Calculated properties

We ran HISS+SOC on AgAu₃Fr₄S₄ (space group No. 12) (remark: doubtful: it includes the strain energy of another functional's geometry) and found that its excess enthalpy over a mechanical mixture of Cmcm FrAgS and Cmcm FrAuS is -0.841 meV atom⁻¹.